Computed values

* ScGaP2 (space group R-3m): optB88-vdW mean density of states in a window of roughly ±0.2 eV centred on EF 0.314 states/eV per atom, average electron speed at the Fermi level 4.656 10⁵ m/s